## a-InGaZnO4 (cooling rate 270 K/ps), Zn atom (with a share of the trapped electrons; neighbours O at 1.93, 2.02 and 2.24 Å; nearest metal Zn at 2.42 Å; 3.48 Å from the defect) at interstitial H (charge -1; as a hydroxyl; nearest metals In at 2.7 Å, In at 2.8 Å, Ga at 3.2 Å, In at 3.5 Å and Zn at 3.5 Å)
r²SCAN results
remark: such values missed their lab check; a learned potential made the glass; it may ionize in a larger cell; metals trap two of the electrons, and in HSE06 such forms are almost never as stable as charge +1
quadrupole coupling C_Q of ⁶⁷Zn: 24.7 MHz
field-gradient asymmetry η: 0.63